PBEsol run on Cu (Fm-3m), foreign Ga atom on the (100) crystal face, (9 -1 1) vicinal slab, no reconstruction, steps ∥ [011], terraces 11.4 Å across, 1 Ga/7.6 Å of step, Ga-for-Cu substitution at the step edge (remark: converged only to about 0.04 eV) finished: ΔΦ relative to the clean surface = 0.02 eV